Simulation summary

Within r²SCAN, TaPt2 (I4/mmm) is found to have a shear modulus G of 81.9 GPa, a Young's modulus (Y) of 223 GPa, a transverse contraction ratio of 0.36, a crystallographic density D$_{x}$ of 19.6 g cm⁻³, a bulk modulus B of 271 GPa and an A$_{U}$ of 3.6.

InGaAsP (R3m) was studied in r2SCAN + SOC, where its spin-orbit-induced spin splitting in the valence band equals 0.00 meV, its spin-orbit-induced spin splitting in the conduction band equals 0.00 meV and its conduction band spin splitting parameter α$_{c}$ equals 0.33 eV Å.

CsGa(SO$_{4}$)$_{2}$ (P$\bar{3}$) was studied in r²SCAN, where its cell volume per atom equals 14.9 Å3/atom.

K$_{2}$Sn$_{2}$Se$_{5}$ (C2/c) was studied in r2SCAN+rVV10, where its energy separation between the two highest valence bands equals 0.06 eV.